| Compound | Symmetry | Method | Result |
|---|---|---|---|
| C6H13NO4 | P2/c | r²SCAN+rVV10 shifted to the HSE06 gap | index of refraction at 589 nm along a principal axis tilted 31° from a 1.44; b-axis refractive index at 589 nm 1.52; principal refractive index at 589 nm (axis inclined 59° to c) 1.58 |
| K4CeAc3O8 | R-3m | r²SCAN+U shifted to the HSE06 gap | RI at 589 nm (polarization ⊥ c) 1.87; c-axis refractive index at 589 nm 1.78 |